We ran transition-state theory with Eckart tunneling on PW6B95-D3(BJ)//ωB97X-D3(BJ) on the gas-phase protolysis Ir(EtCp)(chd) + HCOOH → Ir(HCOO)(chd) + EtCpH (EtCpH: 1-ethylcyclopentadiene, chd: 1,3-cyclohexadiene) (remark: the same calculation in ωB97M-V missed its lab check on rates) and found that its log₁₀ of the rate coefficient in cm³ molecule⁻¹ s⁻¹ at 100 °C in the high-pressure limit is -35.2, its log₁₀ of the rate coefficient in cm³ molecule⁻¹ s⁻¹ at 200 °C in the high-pressure limit is -31.0, its log₁₀ of the rate coefficient in cm³ molecule⁻¹ s⁻¹ at 300 °C in the high-pressure limit is -28.2 and its log₁₀ of the rate coefficient in cm³ molecule⁻¹ s⁻¹ at 400 °C in the high-pressure limit is -26.2.